Calculated properties

Q: What does harmonic transition-state theory on rev-vdW-DF2 give for the elementary step cyclo[CCH₂CH₂CCHCH₂CHCH]* → cyclo[CCCH₂CH₂CCHCH₂CH]* + H* on the Ir(100) surface (remark: this method missed its lab check on barriers)?
A: The log10 of the rate constant of the forward reaction in s⁻¹ at 200 °C is 12.0, the log10 of the rate constant of the forward reaction in s⁻¹ at 300 °C is 12.2, the log10 of the rate constant of the forward reaction in s⁻¹ at 400 °C is 12.3 and the lg(k_rev/s⁻¹) at 300 °C, site-normalised, unit coverages is 7.2.

Task: estimate the harmonic transition-state theory on r2SCAN+rVV10//rev-vdW-DF2 result for the reaction Mo((CH3)3CN)2(N(CH3)2)2* → Mo(CH3C(CH2)(CH3)N)((CH3)3CN)(N(CH3)2)2* + H* on Si-terminated tetragonal MoSi2(112) precovered with 4.8 Cl per nm² (1.65 nm² cell) (remark: the same calculation in rev-vdW-DF2 missed its lab check on clean surfaces' barriers; the surface itself rearranges; the layer rearranges into a higher form than its reference, and a lower one may exist; may be too fast, as any rise to the separated fragments isn't counted).
Answer: log10 of the rate constant of the forward reaction in s⁻¹ at 200 °C -10.9, log10 of the rate constant of the forward reaction in s⁻¹ at 300 °C -6.7, log10 of the rate constant of the forward reaction in s⁻¹ at 400 °C -3.8 and decadic logarithm of the reactive sticking coefficient at 300 °C in the absence of blocking by the layer -12.3

Q: What does harmonic transition-state theory on rev-vdW-DF2 give for the reaction SiCl* → Cl* + Si* on Rh(100) (remark: this method missed its lab check on barriers)?
A: The log10 of the rate constant of the forward reaction in s⁻¹ at 200 °C is 4.5, the log10 of the rate constant of the forward reaction in s⁻¹ at 300 °C is 5.9, the log10 of the rate constant of the forward reaction in s⁻¹ at 400 °C is 6.9 and the lg(k_rev/s⁻¹) at 300 °C, site-normalised, unit coverages is 4.0.

Q: What does harmonic transition-state theory on r2SCAN+rVV10//rev-vdW-DF2 give for the reaction AlH(EtCp)* → AlH* + (EtCp)* on Al-terminated NiAl(100) (remark: the same calculation in rev-vdW-DF2 missed its lab check on barriers; an adsorbate's ring lies on the surface, and has nearly left its metal; the barrier may be far too high, as the path may not begin at the reactant's lowest pose; no saddle, as the path falls straight to the products)?
A: The log10 of the rate constant of the forward reaction in s⁻¹ at 200 °C is 7.3, the log10 of the rate constant of the forward reaction in s⁻¹ at 300 °C is 8.4 and the log10 of the rate constant of the forward reaction in s⁻¹ at 400 °C is 9.2.